* As8 Ga6 In3 Te1 (Cm, No. 8), dopant pair: middle: r²SCAN closest separation of the Te atom pair 6.024 angstrom